Formula & Symmetry & Case & Method & Cutoff frequency for 50% of the phonon heat transport in 100 nm grains [cm^-1] & Cutoff frequency for 90% of the phonon heat transport in 100 nm grains [cm^-1] \\
\hline
stibivanite-2O (VSb₂O₅) & - & for T = 300 K & r2SCAN+U & 63 & 326 \\
CoNbO4 & C2/m & at 600 K & r2SCAN+U & 119 & 347 \\
Mg₂GeSe₄ & I4̄2m & for T = 600 K & r2SCAN+rVV10 & 43 & 130 \\
CrVMo2O6 & R3 & at 300 K & r2SCAN+U & 119 & 256 \\
MgCr₂Se₄ & Fd3̄m & for T = 300 K & r2SCAN & 61 & 128 \\
SrIn₂SnO₆ & R3̄ & for T = 300 K & r2SCAN & 80 & 181 \\
Y2MnPdO6 & P21/c & at 300 K & r2SCAN+U & 80 & 239 \\
CaMgSi & Pnma & for T = 600 K & r2SCAN & 98 & 208 \\